First-principles data

| crystal | case | theory | remark | electron capture barrier from Marcus theory (initial charge state +1) [eV] | Marcus hole-capture barrier, q = 0 [eV] |
|---|---|---|---|---|---|
| 2H-AlN | technetium-for-aluminum substitution (Tc_Al), M_tot = 1 μ_B at q = +1, M_tot = 0 μ_B at q = 0 | DD-r²SCAN | such barriers missed their lab check, and real ones can be far lower | 2.34 | 2.48 |